Computed values

| formula | space group | case | theory | work function [eV] |
|---|---|---|---|---|
| Y2GaTe | R-3m | (10-14) surface | r2SCAN | 3.72 |
| Ca2Au3Ga2 | Cmcm | (112) surface | PBEsol | 3.66 |